Q: What does r2SCAN+rVV10 give for the reaction O-H* + SiH3(NsBu2) → O-SiH3* + HNsBu2 (first ligand exchange; NsBu2 = di-sec-butylamido) on a-SiO2 at a surface coverage of 4.1 OH/nm² (1.45 nm² cell) (remark: not checked against measurements; one patch of a glass that a learned potential made)?
A: The binding energy of the reactant to the surface (negative if bound) is -1.08 eV, the ΔE_rxn (separated reactants → separated products) is -0.71 eV, the final-state energy with the by-product desorbed, referenced to the isolated reactants (best site found) is -0.82 eV, the reaction energy ΔEr before product desorption, referenced to the separated reactants is -1.39 eV and the energy change on desorption of the product molecule (adsorbed → gas) is 0.68 eV.

Task: estimate the rev-vdW-DF2//r2SCAN+rVV10 result for the etch step (*Ge)(*GeH)2Ge• + XeF2(g) → (*Ge)(*GeH)2GeF + XeF(g) (the dangling bond taking F from XeF2) on H-Ge(110) surface with each top Ge atom singly terminated (1.36 nm² cell) (remark: not checked against measurements).
Answer: adsorption energy ΔE_ads of the unreacted species (more negative = more strongly bound) -0.32 eV